Formula & Symmetry & System & Theory & Remark & Result \\
\hline
ScRuCoP₂(100) surface & #119 & film 7.6 angstroms in thickness & DFT (LDA) & doubtful: it includes the strain energy of another functional's geometry & surface energy 2.19 J/m2 \\
Sb₂OSSe & #12 & two-dimensional structure, 2-layer-thick film & mBEEF & - & ionization energy 5.56 eV \\
CaPdIn & #157 & substitutional Li on the Pd site (next to 3 Ca and 6 In), on 1 of 9 sublattice sites & OFR2 & doubtful: it includes the strain energy of another functional's geometry & substitution energy 1.24 eV \\
Co2Ga2Sn & P-3m1 & - & DFT-PBEsol & - & lattice constant a 4.173 Å; lattice constant c 4.858 Å \\
Mo₃Pt₂Cu₃ & #115 & substitutional Ga on the Pt site (next to 8 Cu and 4 Mo), on 1 of 8 sublattice sites & r²SCAN+SOC & - & density of states within about 0.4 eV of the Fermi level 0.574 states/eV per atom \\
ordered SrPt₄Sb₂.₅P₃.₅ & #1 & - & DFT-r2SCAN & - & density 9.553 g/cm³; mean distance to the nearest neighbour 2.459 Å; lattice constant a 6.057 Å; lattice constant b 6.070 Å; lattice constant c 12.13 Å; mean distance from Sb to its 4 nearest neighbours 2.592 Å \\
HfTaCN(112̄0) surface & #166 & film 7.9 angstroms in thickness & vdW-DF2 & - & density of states within about 0.2 eV of the Fermi level 0.553 states/eV per atom \\
ordered GaTe₀.₇₅S₀.₂₅ & #164 & substitutional Cd on the Ga site (site 2 of 4), on 1 of 24 sublattice sites & SG4 & doubtful: it includes the strain energy of another functional's geometry & substitution energy 0.90 eV \\